An O atom (bonded to 3 Ga; 3.66 Å from the defect) at an O vacancy (charge 0; the missing O was bonded to 3 Ga; nearest metals Ga at 2.1 Å, Ga at 2.1 Å, Ga at 2.3 Å, Ga at 3.0 Å and Ga at 3.2 Å) in amorphous Ga2O3 was studied in HSE06 on r2SCAN geometries (remark: such values missed their lab check; a learned potential made the glass), where its C_Q (e²qQ/h) of ¹⁷O equals 5.81 MHz.
Within r2SCAN+rVV10 with HSE06 band edges + a hydrogenic model with r2SCAN's band mass, an interstitial Li atom (Li_i) in 2H-MoSe2 [#194] (in the growth that favours it most, with chemical potentials relative to the elements of -1.62 eV for Li) (remark: a lower state may be missing; not checked against measurements) is found to have a formation energy at the VBM for charge state 0 of 1.36 eV.
Within PBEsol on HSE06 geometries, a Rh substitutional on Zr (Rh_Zr) in monoclinic ZrO2 (charge -2, spin 1/2, about C1 symmetry, nucleus: Rh with 5 O at 2.02 to 2.19 Å, part of the defect and with the most spin) (remark: transition-metal guests' couplings missed their lab check; this charge is never the stable one; the orbital term is left out, and may be large) is found to have a ¹⁰³Rh isotropic hyperfine coupling constant A_iso of 21.2 MHz and an anisotropic ¹⁰³Rh hyperfine constant b (A∥ = a + 2b) of -21.3 MHz.
Within PBEsol ΔSCF on HSE06 geometries, an O atom (bonded to 2 Zn at 1.92 to 1.97 Å and 2 In at 2.13 to 2.35 Å; 5.0 Å from the defect's centre; 2.9 Å into the amorphous InGaZn4O7 from the interface) at an O vacancy (charge 0; 0.6 Å into the amorphous InGaZn4O7 from the interface) in a stack of amorphous InGaZn4O7 with an amorphous HfO2 overlayer (remark: atoms' shifts narrowly missed their lab check; one small model of the interface) is found to have an O 1s CLS vs. mean BE inside defect-free a-InGaZn4O7 of -0.42 eV, an O 1s ΔBE (initial-state part, ref. mean BE inside a-InGaZn4O7 without the defect) of -0.39 eV and a final-state term in ΔE_B(O 1s), taking the interior mean of the defect-free amorphous InGaZn4O7 as zero of -0.03 eV.
Diffusion of interstitial B in RuO2 [#136] (in the slowest direction, within the (001) plane) was studied in r2SCAN+rVV10 + harmonic transition-state theory on rescaled r2SCAN geometries and vibrations (remark: not checked against measurements; run without spin, though r2SCAN would give the crystal moments), where its log₁₀ D (D in m²/s) at 100 °C equals -39.5, its log₁₀ D (D in m²/s) at 400 °C equals -24.6, its log₁₀ D (D in m²/s) at 800 °C equals -17.6, its effective activation energy of diffusivity, −k_B d(ln D)/d(1/T), at 400 °C equals 2.49 eV and its log₁₀[D₀/(m² s⁻¹)] at 400 °C equals -6.0.
The reaction N-H* + Si(NCO)4 → N-Si(NCO)3* + HNCO (first ligand exchange) on β-Si3N4(0001) with 6.0 NH2 and 6.0 NH per nm² (1.50 nm² cell) was studied in rev-vdW-DF2//r2SCAN+rVV10 (remark: r2SCAN+rVV10 missed its lab check on barriers), where its E_act (adsorbed reactants → TS) equals 0.28 eV, its barrier height measured from the separated reactants equals -0.29 eV, its reverse barrier from the adsorbed products equals 0.60 eV and its overall barrier for reaction and desorption, taken as the largest uphill energy difference from any earlier to any later state equals 0.42 eV.
The Si–F complex (Si_Hf–F_O) in polar orthorhombic HfO2 [#29] (charge +1, at a 3-fold site of O, C1 symmetry) was studied in PBEsol at r2SCAN's lattice, where its ⟨d(Si–O)⟩ over 3 O neighbors of the defect Si equals 1.642 Å and its shortest F–Hf bond length at the defect equals 2.074 Å.
the SiH2Cl2* → SiHCl2* + H* step on Si-terminated CoSi2(111) at an N,N'-diisopropylacetamidinate (iPr-amd) precoverage of 1.3 nm⁻² (1.49 nm² cell, iPr-amd: N,N'-diisopropylacetamidinate) was studied in rev-vdW-DF2 (remark: this method missed its lab check on clean surfaces' barriers; the clean surface's cell may differ in width; the clean surface's value is doubtful; it binds differently on the clean surface), where its ΔΔE_TS (covered − clean, each vs. gas phase) equals 0.43 eV.
non-polar orthorhombic (Pbcn) HfO2 with Y on 6.25% of the cation sites and Nb on 6.25% of the cation sites (clamped to the polar phase's (001) plane at -2% biaxial strain, in its own lowest orientation, one quasi-random Hf28Y2Nb2O64 cell) was studied in HSE06 on r2SCAN+rVV10 geometries (remark: not checked against measurements), where its energy relative to the polar o-phase (Pca2_1) film equals -47.4 meV per formula unit.
The reaction H2O → OH* + H* (dissociative adsorption) on ML h-BN (1.35 nm² cell) was studied in rev-vdW-DF2//r2SCAN+rVV10 (remark: r2SCAN+rVV10 missed its lab check on barriers), where its E_act (adsorbed reactants → TS) equals 1.45 eV, its barrier height measured from the separated reactants equals 1.32 eV, its E_a,rev equals 0.26 eV and its overall reaction barrier, taken as the largest uphill energy difference from any earlier to any later state equals 1.45 eV.
The reaction Si-H* + Sn(iPr)(NMe2)3 → Si-Sn(iPr)(NMe2)2* + HNMe2 (ligand exchange on a hydrogen-ended surface) on H-terminated Si(100)-(2×1) with one H per dimer atom (1.18 nm² cell) was studied in r2SCAN+rVV10 (remark: not checked against measurements; includes a rearrangement after desorption), where its overall barrier for reaction and desorption, taken as the largest uphill energy difference from any earlier to any later state equals 0.34 eV.
Within DFT (PBEsol), the band of the O-H stretch of weakly hydrogen-bonded OH bonded to Si (the higher in wavenumber of 2 such; 2 modes per cell) at the reacting site before the step Sn-O-H* + HfCl4 → Sn-O-HfCl3* + HCl (earlier: SnCl4 binds at O-H and loses Cl as HCl, then H2O replaces the grafted group's Cl with OH, releasing HCl (three times)) on α-cristobalite SiO2(101) with a single-silanol density of 4.9 nm⁻² (1.6 nm² cell) (remark: such values missed their lab check in r2SCAN+rVV10) is found to have an ω_harm (intensity-weighted mean) of 3609 1/cm.
initially bare diamond(100), with symmetric dimers (2×1), after adsorbing 4.0 HCl per nm² (1.01 nm² cell) was studied in r2SCAN+rVV10 (remark: r2SCAN+rVV10's magnetism here may be an artefact), where its average Bader charge, before surface modification, on surface C atoms that receive 1 added Cl equals -0.04 e, its avg. Bader partial charge, surface C carrying 1 added Cl, after modification equals 0.14 e, its mean d(C–C) of intact back bonds, pre-modification, surface C receiving 1 added Cl equals 1.470 Å and its avg. C-C back bond length, modified surface, intact bonds, surface C with 1 added Cl equals 1.561 Å.
An O atom (bonded to 1 In and 2 Ga at 1.82 to 2.13 Å) in amorphous ternary oxide containing indium and gallium in a mole ratio of 1 to 5 (defect-free, quenched sample 4) was studied in DFT (r2SCAN) (remark: such values missed their lab check; a learned potential made the glass), where its C_Q (e²qQ/h) of ¹⁷O equals 4.99 MHz and its asymmetry parameter of the nuclear quadrupole interaction equals 0.84.
the gas-phase dissociation SiCl3(OiPr) → SiCl2(OiPr) + Cl was studied in CCSD(T)//ωB97X-D3(BJ) (remark: not checked against measurements), where its ΔE_diss(0 K) equals 4.84 eV.
Within hybrid DFT (HSE06), a regular N atom (as a self-trapping site) near the interface of SiO2 on Si3N4 (3.1 Å into the amorphous Si3N4 from interface 1, at a site bonded to 3 Si) (remark: one site in one model; this method missed its lab check) is found to have a vertical charge transition level above the VBM of amorphous Si3N4 (charge -1 → 0) of 1.82 eV, a lattice relaxation energy following the vertical -1 → 0 transition of 1.54 eV and a mass-weighted distortion ΔQ (0/-1) of 3.5 amu^½ Å.
Within r2SCAN+rVV10 with HSE06 band edges + a polaron self-interaction correction, interstitial P in Mg3CdTe4 [P-43m] (an ordered alloy) (remark: a lower state may be missing; a charge may not be stable; such peaks were too low in GaN) is found to have a photoluminescence peak energy for radiative recombination of a conduction-band electron with the defect in charge state 0 of 0.90 eV.
Within rev-vdW-DF2, one Nb-for-Si substitution 5.3 Å deep in ZrSi2(021) with Si termination (axes c < a < b, Nb relaxes off the site) (remark: this method missed its lab check on pure metals) is found to have a Nb_Si defect formation energy with chemical potentials from solid Nb and solid Si of 2.57 eV.
Within r2SCAN-D4//ωB97X-D3(BJ), an intermediate of the gas-phase oxidative addition Ru(cod)(CO)2 + HCl → RuH(cod)Cl(CO)2 (singlet, with both the old and the new bonds; cod: 1,5-cyclooctadiene) (remark: not checked against measurements) is found to have a H_rel (298 K, separated reactants as zero) of -28.1 kJ mol⁻¹.
Within DFT (r2SCAN), an O atom (bonded to 4 Zn; 3.96 Å from the defect) at an O vacancy (charge 0; the missing O was bonded to 1 Ga and 3 Zn; nearest metals Ga at 1.5 Å, Zn at 1.6 Å, Zn at 2.7 Å, Zn at 2.8 Å and Zn at 3.1 Å) in amorphous ternary oxide containing gallium and zinc in a mole ratio of 1 to 5 (remark: not checked against measurements; a learned potential made the glass; with the core hole its sign may differ) is found to have an initial-state O 1s core-level binding energy shift relative to the O average in the defect-free film of 0.04 eV and a defect-induced initial-state shift in the O 1s binding energy of the same atom of -0.07 eV.
Within rev-vdW-DF2, CH2CCH2 adsorbed on Si-terminated IrSi(011) (axes b < a < c) precovered with 16.5 Si per nm² (1.57 nm² cell) (remark: the surface itself rearranges) is found to have a minimum adsorbate–surface C–Si distance of 1.90 Å, a longest C–H bond in the adsorbed species of 1.11 Å and a longest C-C bond length in the adsorbate of 1.51 Å.
Within harmonic transition-state theory on optB88-vdW//rev-vdW-DF2, the elementary step Ni(CH2CHCH2)2* → Ni(CH2CHCH2)(CH2CHCH)* + H* on NiAl(110) (Al/Ni termination, CH2CHCH2 precoverage 2.1 nm⁻²) (0.94 nm² cell) (remark: the same calculation in rev-vdW-DF2 missed its lab check on clean surfaces' barriers; may be too fast, as any rise to the separated fragments isn't counted) is found to have a decadic logarithm of the forward rate coefficient in s⁻¹ at 200 °C of 8.0, a decadic logarithm of the forward rate coefficient in s⁻¹ at 300 °C of 9.1 and a decadic logarithm of the forward rate coefficient in s⁻¹ at 400 °C of 9.9.
Within binary-encounter-Bethe (BEB) theory on G0W0 levels//ωB97X-D3(BJ), gaseous CHFBr (name: bromofluoromethyl radical) (remark: not checked against measurements) is found to have an electron impact energy at maximum σ_ion of 78 eV.
Within B2GP-PLYP-D3(BJ)//ωB97X-D3(BJ), gaseous Rh(NH2)2 (name: diamidorhodium) (remark: not checked against measurements; a ground state's spin is unsure; this method's vertical and adiabatic electronic energies are in an impossible order, so at least one is poor) is found to have an adiabatic electron affinity E_ea of 1.23 eV.
The reaction Ni(acnac)* + Cl* → Ni vacancy + NiCl(acnac)(g) (acnac = 4-iminopent-2-en-2-olate) at a top Ni atom (originally bonded to 5 Cl) on NiCl2(10-14) (1.44 nm² cell) was studied in HSE06-D3(BJ)//r2SCAN+rVV10 (remark: not checked against measurements; another spin state is close in energy), where its energy to desorb the etch product equals 2.72 eV.
the second transition state in the aqueous cleavage of the Si-N bond of Si(OH)3-NH2 (a cluster model of silicon nitride) by HF (1 further explicit water, etchant at 1 mol/L, associative path; at this point: Si-N breaks) was studied in B3LYP-D4/C-PCM, where its r(Si–N_leaving) equals 2.745 Å and its imaginary frequency magnitude equals 68 1/cm.
Within RPBE + harmonic transition-state theory on rescaled rev-vdW-DF2 geometries and vibrations, carbon diffusion from below toward the Mo(100) surface (1.3 C atoms/nm², from its most stable site 2.15 to 4.3 Å deep to that up to 2.15 Å deep) (remark: the same calculation in rev-vdW-DF2 missed its lab check) is found to have a lg(k/s⁻¹) at 200 °C of -1.8, a lg(k/s⁻¹) at 300 °C of 0.8 and a lg(k/s⁻¹) at 400 °C of 2.6.
Within HSE06-D3(BJ)//r2SCAN+rVV10, the etch reaction CuCl2(s) + NH3(g) → CuCl(NH2)(g) + HCl(g) of bulk CuCl2 [C2/m] (remark: only r2SCAN+rVV10 has a lab check's verdict) is found to have an overall ΔE per removed atom of 2.65 eV.
Within r2SCAN+rVV10 in VASP, Sn4 cluster adsorbed on clean GaAs(110) (lowest form found, unreacted with the surface) (remark: this method missed its lab check; the flat form isn't level) is found to have an E_bind per atom, free-atom reference (positive = stable) of 3.02 eV.
Cr at the coincidence interface of Ru(0001) with N-terminated TiN(111) (one solute atom per 1.01 nm², matched at 16:13 surface cells, rotated by 13.9°, TiN strained by 0.3% and 0.3%) was studied in DFT (r2SCAN) (remark: this method missed its lab check; an idealized interface, with no sites tried inside the TiN), where its Rice-Wang strengthening energy per solute atom (positive = strengthening, negative = embrittling), solute remaining on the Ru surface equals 0.65 eV and its change in work of separation per area for cleavage that leaves the solute on ruthenium equals 0.10 J/m².
Within DFT (r2SCAN), the vacancy–Mg complex (V_Si–Mg_Si) in 4H-SiC [#186] (in its lowest form at each charge) (remark: the spin is unsure; not checked against measurements) is found to have a lowest principal value of the elastic dipole tensor for q = +1, E_F = E_VBM (positive = expansive) of 2.2 eV, a middle principal elastic dipole moment at charge +1, Fermi level at VBM (sign convention: positive expands the crystal) of 15.4 eV and a most positive principal value of the elastic dipole tensor for charge state +1, Fermi level pinned at the VBM (positive for an expansive defect) of 20.9 eV.
the aqueous cleavage of the Si-H bond of SiH3-H by water (helped by H3PO4) (3 further explicit waters, etchant at 1 mol/L, direct path with no adduct) was studied in r2SCAN-D4/SMD//B3LYP-D4 (remark: this method missed its lab check), where its ΔG_RC relative to isolated reactants (T = 25 °C) equals 27.6 kJ mol⁻¹, its relative Gibbs free energy of the TS for Si–O formation, Si–H cleavage and 4 H transfers at 25 °C (separated reactants = 0) equals 109.3 kJ mol⁻¹ and its ΔG of the product complex vs. separated reactants (25 °C) equals -36.7 kJ mol⁻¹.